{"formula": "initially bare Ta(110), after adsorbing 19.6 O per nm²", "case": "0.92 nm² cell", "xc": "r2SCAN+rVV10", "remark": "a rebuilt layer, which a real surface needn't reach", "average Bader charge, before surface modification, on surface Ta atoms that receive 1 added O [e]": 0.11, "final-state mean Bader charge of surface tantalum bonded to 1 added O [e]": 0.43, "initial mean bond distance to back-bonded Ta neighbours, intact bonds, for surface Ta that takes up 1 added O [Å]": 2.832, "mean d(Ta–Ta) of intact back bonds, post-modification, surface Ta with 1 added O [Å]": 2.914}
{"formula": "α-alumina", "sg": "R-3c", "case": "substitutional osmium on the aluminum site, charge 0, spin 1/2, about C3 symmetry, nucleus: O with 4 Al at 1.84 to 1.99 Å, 4.39 Å from the atom with the most spin, mean of 3 alike", "xc": "HSE06", "oxygen-17 hyperfine interaction tensor eigenvalue closest to zero [MHz]": -1.08, "intermediate-magnitude principal value of the ¹⁷O hyperfine tensor [MHz]": -1.09, "largest-magnitude principal value of the ¹⁷O hyperfine tensor [MHz]": -2.13, "core-polarization contribution to the ¹⁷O isotropic hyperfine coupling constant [MHz]": 0.16}
{"formula": "ScF3(100) (6-fold coordinated site)", "case": "reaction Sc* + F* + HBr(g) → ScBr* + HF(g) at a top Sc atom (originally bonded to 6 F), 1.62 nm² cell", "xc": "HSE06-D3(BJ)//r2SCAN+rVV10", "remark": "not checked against measurements", "energy of reaction for ligand uptake [eV]": -0.08}
{"formula": "amorphous SiO2 surface model (OH coverage = 4.1 nm⁻²)", "case": "band of the Si-O stretch of O bonded to Hf and Si (one mode per cell) at the reacting site before the step O-H* + O-Hf(OH)3* → (O)2Hf(OH)2* + H2O (earlier: HfCl4 binds at O-H and loses Cl as HCl, then H2O replaces the grafted group's Cl with OH, releasing HCl (three times)), 1.5 nm² cell", "xc": "rev-vdW-DF2", "remark": "not checked against measurements; one small patch, and a learned potential made the glass", "IR band intensity per simulation cell (electric field along the surface normal) [km/mol]": 260}
{"formula": "perovskite-type BaZrO3 in which indium replaces 1 of the zirconium atoms and fluorine replaces 1 of the oxygen atoms in 8 formula units", "case": "lowest arrangement found, stress-free, space group Pm, pseudocubic axes a ≤ b ≤ c, single domain at 0 K and fixed strain", "xc": "r2SCAN+rVV10 with PBEsol's Born charges and ε∞", "remark": "not checked against measurements; the cell is polar, so this may be a frozen ferroelectric's response; its symmetry isn't settled", "large-signal permittivity along c over ±1 MV/cm": 44.1, "electric polarisation induced by a 1 MV/cm field in the less polarisable sense of the c axis [μC/cm2]": 3.80, "energy-storage density W at E = 1 MV/cm (E ∥ c, stiffer polarity) [J/cm³]": 1.88, "polarization change ΔP from 0 to 1 MV/cm along the softer of the ±c directions [μC/cm2]": 3.82, "stored energy density at 1 MV/cm along c (softer field polarity) [J/cm³]": 1.90}
{"formula": "MgO", "sg": "Fm-3m", "case": "C on O's site, net spin 1 μB at charge +5 and 0 μB at charge +4", "xc": "HISS", "remark": "it has rearranged away from the named sites; one charge is never the lowest (negative U); an unsure charge correction; such barriers missed their lab check, and real ones can be far lower", "classical barrier for hole capture at charge state +4 (configuration-coordinate diagram) [eV]": 0.21, "Marcus barrier for hole capture in charge state +4 [eV]": 0.20}
{"formula": "wurtzite gallium nitride", "sg": "P63mc", "case": "lithium–arsenic complex (Li_Ga–As_N), charge +1, spin 1/2, about C1 symmetry, nucleus: As with 1 N at 2.01 Å, 1 Li at 2.32 Å and 2 Ga at 2.41 to 2.46 Å, part of the defect and with the most spin", "xc": "r2SCAN on HSE06 geometries", "remark": "a lower, rearranged state exists", "⁷⁵As nuclear quadrupole coupling constant [MHz]": -230, "Voronoi spin population of the atom [electrons]": 0.372}
{"formula": "(0001)-oriented wurtzite-phase ZnO, surface-hydroxylated to 5.6 bridging OH groups/nm²", "case": "surface O atom (bonded to 3 Zn, and to Sn of the adsorbate; level with the adsorbate-free surface's top heavy atom) beside the adsorbed product of the step O-H* + SnMe4 → O-SnMe3* + CH4, coverage 0.92 per nm²", "xc": "PBEsol ΔSCF on r2SCAN+rVV10 geometries", "remark": "its lab check passed, but had no case like this; the slab has an unscreened polarization field; the slab's own field lowers the top's lines by roughly 0.2 eV against the substrate's; the product may have lower forms", "O 1s BE (vs. E_vac of the adsorbate-free surface, one-point calibration to experiment) [eV]": 533.47, "O 1s core-level shift with respect to the substrate line [eV]": -0.06}
{"formula": "Mn substituting for one Ru atom in the outermost plane of stepped Ru(10-15)", "xc": "r2SCAN+rVV10 on rescaled rev-vdW-DF2 geometries", "remark": "the same calculation in rev-vdW-DF2 missed its lab check on pure metals", "E_sub (vs. free Mn atom and solid Ru) [eV]": -4.36, "E_segr from a like site at 3.9 Å depth to this site (negative if exothermic) [eV]": -0.89}
{"formula": "MoF5-then-Si2H6 thermal ALD of MoSi2 on Mo/Si-terminated tetragonal MoSi2 (110)", "case": "doses: 10 Pa for 2 s then 100 Pa for 10 s, with 5 s purges", "xc": "a mean-field microkinetic model on r2SCAN+rVV10//rev-vdW-DF2 (worse than guessing on published processes)", "remark": "this model missed its lab check; growth from the precursor alone may be false; some by-products' volatility is assumed; self-limited growth; the amount may depend on the film's assumed reach", "net areal density of Mo atoms added per cycle at 400 °C [atoms/nm²]": 4.3, "net areal density of Si atoms added per cycle at 400 °C [atoms/nm²]": 8.6}
{"formula": "Cl-terminated Si(100)-(2×1), one Cl per dimer atom", "case": "etch step (*Ge)2(*GeCl)SiCl + Cl(g) → (*Ge)(*GeCl)SiCl2 + *Ge• (Cl• breaking the Si-Ge back bond, from the Si side; Ge in place of three of the site's Si neighbours), 1.18 nm² cell", "xc": "r2SCAN+rVV10", "remark": "not checked against measurements; without the halogen atom's spin-orbit coupling", "adsorption energy of the reactant in the initial state, negative when bound [eV]": -0.28}
{"formula": "YAG (Y3Al5O12)", "sg": "Ia-3d", "case": "Ba on Al's site, on the 24d site with 4 O neighbours at a mean 1.77 Å", "xc": "HSE06", "remark": "this charge state isn't settled", "d_min(Ba–O), q = +3 [Å]": 2.34, "Ba off-site displacement, q = +3 [Å]": 0.61, "d_min(Ba–O), q = +1 [Å]": 2.32, "Ba off-site displacement, q = +1 [Å]": 0.69, "d_min(Ba–O), q = -1 [Å]": 2.28, "Ba off-site displacement, q = -1 [Å]": 0.02}
{"formula": "gaseous GaCl(NH2)2", "case": "name: diamidochlorogallium", "xc": "G0W0@ωB97X-D3(BJ)//ωB97X-D3(BJ)", "EB of occupied level 1 (numbered from the HOMO, degenerate levels grouped) [eV]": 9.8}
{"formula": "amorphous Ga-Zn-O with Ga:Zn = 2:1", "case": "Zn atom (bonded to 4 O; 3.76 Å from the defect) at interstitial H (charge +1; as a hydroxyl; nearest metals Ga at 2.3 Å, Zn at 2.6 Å, Zn at 2.6 Å, Ga at 3.1 Å and Zn at 3.1 Å)", "xc": "HSE06 on r2SCAN geometries", "remark": "such values missed their lab check; a learned potential made the glass", "⁶⁷Zn NMR quadrupolar coupling parameter C_Q [MHz]": 18.7}
{"formula": "wurtzite aluminum nitride", "sg": "P63mc", "case": "zirconium–silicon complex (Zr_Al–Si_Al), charge 0, spin 1, about C1 symmetry, nucleus: N with 1 Si at 1.71 Å, 2 Al at 1.86 to 1.92 Å and 1 Zr at 2.18 Å, 2.18 Å from the atom with the most spin", "xc": "r2SCAN on HSE06 geometries", "Voronoi spin population of the atom [electrons]": 0.098}
{"formula": "H-containing amorphous SiOCN (11 at.% H, simulated as Si40O40N18C10H14)", "case": "reaction Si-N + CH3OH → Si-OCH3 + H-N of one molecule with one Si-N bond, at one 1.72 Å bond picked for a low transition state, with the attacked Si bonded to 1 O and 3 N, and the leaving N to 1 H and 2 Si at angles of 116° and 116° to the bond, in the product", "xc": "r2SCAN+rVV10", "remark": "the glass is a bond-switching model; the attacked bond doesn't fully break", "QTAIM charge of the attacked Si center [e]": 3.16, "net Bader charge on the departing N [e]": -1.71, "Bader effective charge of the O atom originating from the molecule [e]": -1.38, "atoms-in-molecules (AIM) net charge of the transferred hydrogen [e]": 0.48}
{"formula": "quartz-type germanium dioxide", "case": "substitutional titanium on the germanium site, charge +1, spin 1/2, about C1 symmetry, nucleus: O with 1 Ge at 1.76 Å and 1 Ti at 1.76 Å, 2.88 Å from the atom with the most spin", "xc": "PBEsol on HSE06 geometries", "remark": "a lower, rearranged state exists", "isotropic ¹⁷O hyperfine constant A_iso [MHz]": -2.23, "¹⁷O dipolar hyperfine coupling T (A∥ = a_iso + 2T) [MHz]": -8.04, "CQ(¹⁷O) [MHz]": -4.47, "Voronoi spin population of the atom [electrons]": 0.052}
{"formula": "bare W(110)", "case": "ordered monolayer of the carboxylic acid C12H25NO2 (R-COOH → RCOO* + ½ H2, R = 11-aminoundecyl), 4.04 molecules per nm², 2 per cell", "xc": "BEEF-vdW on rev-vdW-DF2 geometries", "remark": "this kind of calculation missed its lab check; such changes were mostly too negative; a carboxylate has bent over, and binds through its carbon too", "work function change upon coating [eV]": -2.10}
{"formula": "the aqueous oxidation of the Si-Si bond of SiH(SiH3)2-SiH3 (a cluster model of silicon) by H2O2 with HCl", "case": "3 further explicit waters, etchant at 1 mol/L, its parts already together, one-step oxidation", "xc": "ωB97M-V/SMD//B3LYP-D4", "remark": "this method missed its lab check", "electronic energy of the transition state relative to the separated reactants (2 Si-O bonds form, Si-Si breaks, O-O breaks and 2 H transfers) [kJ/mol]": 88.5}
{"formula": "Si0.5Ge0.5(100) with Si–OH and Ge–H on every dimer, alternating sides along the dimer row", "case": "O atom (bonded to Ru, and to Si of the surface; one of 2 alike) of intact adsorbed RuO4, coverage 0.82 per nm²", "xc": "HSE06 ΔSCF on r2SCAN+rVV10 geometries", "remark": "its lab check passed, but had no case like this; one random arrangement of the alloy; at best metastable, as a reacted form is lower; a bond of the surface opens; less sure, as electrons probably drifted into a level that the hole pulls down", "O 1s BE (vs. E_vac of the adsorbate-free surface, one-point calibration to experiment) [eV]": 534.99}
{"formula": "Si2N2O", "sg": "Cmc21", "case": "C on N's site next to N on O's site, charge +1, spin 1/2, about C1 symmetry, nucleus: Si with 1 O at 1.61 Å, 2 N at 1.72 to 1.73 Å and 1 C at 1.89 Å, 2.93 Å from the atom with the most spin", "xc": "r2SCAN on HSE06 geometries", "Voronoi spin population of the atom [electrons]": 0.031}
{"formula": "cubic indium oxide", "case": "vacancy–vacancy complex (V_O–V_In), on the In site with 6 O neighbours at a mean 2.19 Å, net spin 1 μB at charge +2 and 0 μB at charge +1", "xc": "DD-r2SCAN", "remark": "one charge is never the lowest (negative U); the host also self-traps holes; such values missed their lab check", "Eem^vert (h⁺ capture, initial q = +1) [eV]": 0.58}
{"formula": "Al3Ni2", "sg": "P-3m1", "case": "D513 structure, in tension along [2-1-10], other stresses relaxed", "xc": "r²SCAN", "remark": "this method missed its lab check; in r2SCAN an instability sets in before the peak", "ideal tensile strength (first maximum of the true stress) [GPa]": 27.4, "σ_ideal/E": 0.115}
{"formula": "amorphous Ga-Zn-O with Ga:Zn = 1:5", "case": "O atom (bonded to 4 Zn; 2.65 Å from the defect) at an O vacancy (charge +2; the missing O was bonded to 5 Zn; nearest metals Zn at 2.3 Å, Zn at 2.3 Å, Zn at 2.4 Å, Zn at 2.6 Å and Zn at 2.7 Å)", "xc": "r²SCAN", "remark": "such values missed their lab check; a learned potential made the glass; includes a lasting rearrangement of the glass", "¹⁷O quadrupole coupling constant (C_Q) [MHz]": -3.08, "ηQ": 0.56}
{"formula": "a bilayer of MoSiGeN4 (N-Si-N-Mo-N-Ge-N from the bottom) on MoSi2N4 in AbBcBbA CaAbAaC stacking", "case": "sites lettered from the bottom, anions in capitals, strained to a common lattice", "xc": "r2SCAN+rVV10", "remark": "not checked against measurements", "calculated E_gap [eV]": 1.53}
{"formula": "β-gallium oxide", "sg": "C2/m", "case": "silicon–iron complex (Si_Ga–Fe_Ga), in its lowest form at each charge", "xc": "DD-r2SCAN", "remark": "the supercell may bias an open shell's anisotropy; not checked against measurements", "lowest diagonal component of the elastic dipole tensor in its principal axes, for charge state +1 and a Fermi level at the valence band edge (positive if it swells the crystal) [eV]": -4.2, "middle of the three eigenvalues of the elastic dipole P, charge state q = +1, Fermi level pinned at the VBM, P > 0 for expansion [eV]": -3.6, "largest principal elastic dipole component, q = +1, Fermi level referenced to and set at the VBM (positive sign for lattice dilation) [eV]": -1.8}
{"formula": "Rh(CH2CHCH2)3 + CH3SH → Rh(CH2CHCH2)2(CH3S) + CH3CHCH2 (gas-phase protonolysis)", "xc": "ωB97X-D3(BJ)", "ΔS of reaction at 1 bar and 298 K [J/(mol K)]": 25.5, "ZPE correction to ΔH_rxn [kJ mol⁻¹]": 4.3}
{"formula": "SiHBr3 + H2 → SiH2Br2 + HBr (gas-phase protonolysis)", "xc": "transition-state theory with Eckart tunneling on PBE0-D3(BJ)//ωB97X-D3(BJ)", "remark": "the same calculation in ωB97M-V missed its lab check on rates", "log10 of the bimolecular rate constant in cm³/(molecule·s) at 100 °C (high-pressure limit)": -40.4, "log10 of the bimolecular rate constant in cm³/(molecule·s) at 200 °C (high-pressure limit)": -34.2, "log10 of the bimolecular rate constant in cm³/(molecule·s) at 300 °C (high-pressure limit)": -30.2, "log10 of the bimolecular rate constant in cm³/(molecule·s) at 400 °C (high-pressure limit)": -27.4}
{"formula": "molybdenum (Mo)", "sg": "Im-3m", "case": "cleavage through a sheet of Hf on Mo sites in the (100) plane, 2.52 Hf per nm² or 1 per 4 primitive cells of the plane, neutral cell, cut between atomic planes 1.58 Å apart", "xc": "r²SCAN", "remark": "not checked against measurements; r2SCAN probably overstates the clean faces' magnetism", "rigid ΔW_sep per Hf atom (doped minus pure crystal) [eV]": -0.78, "ideal cleavage strength (rigid separation) [GPa]": 41.0, "relative shift of the maximum traction from the pure-crystal value [%]": -4.4}
{"formula": "titanium disilicide (TiSi2)", "sg": "Cmcm", "case": "free-standing 0.78 nm diameter [001] nanowire, 12 atoms per repeat, as Ti4Si8, 300 K, current along the wire, by projection on atomic spheres", "xc": "r²SCAN", "remark": "magnetic here, unlike the bulk, perhaps spuriously", "fraction of the ballistic conductance carried by undercoordinated atoms [%]": 84.0}
{"formula": "initially bare tetragonal SrTiO3(001), SrO-ended, after replacing 0.8 O per nm² by S", "case": "reaction O(surface) + H2S(g) → S(surface) + H2O(g), 1.21 nm² cell", "xc": "RPBE//r2SCAN+rVV10", "remark": "not checked against measurements", "ΔEr averaged over coverage from 0 to this value [eV]": -1.29}
{"formula": "rocksalt-structured Al0.75Sc0.25N with 4.17% of its cation sites taken by Zn and 4.17% by Hf", "case": "stress-free, one quasi-random Al32Sc12Hf2Zn2N48 cell", "xc": "r2SCAN+rVV10", "effective coordination number of Al": 5.9, "d_mean(Al), bond length [Å]": 2.065, "effective coordination number of Sc": 5.9, "d_mean(Sc), bond length [Å]": 2.162, "effective coordination number of Zn": 5.8, "d_mean(Zn), bond length [Å]": 2.187}